{"compound": "aqueous [Fe(C3H4N2)2(H2O)4]²⁺", "system": "octahedral, quintet, ligand bound by 2 ring N, protonated at ring N ×2; ligand, in any protonation state: imidazole", "method": "ωB97M-V/SMD//B3LYP-D4 with no outer waters", "lowest Wiberg bond order from Fe to the ligand's ring N": 0.21, "highest Wiberg bond order from Fe to the ligand's ring N": 0.23, "Fe–OH2 Wiberg bond index": 0.14}